Computed values

| formula | symmetry | system | functional | calculated energy gap [eV] |
|---|---|---|---|---|
| ZrFe3Co2 | Imm2 | - | PBEsol+SOC | 0.00 |
| La2Pt2O3N | Fmmm | - | PBEsol | 0.00 |
| LaInO3 (lanthanum indium oxide) | P6_3/mmc | under biaxial strain of +1.2% in the (0001) plane | HSE06 | 3.64 |
| Ti2Pd2LiAg | Amm2 | - | r2SCAN+D3(BJ)-ATM | 0.00 |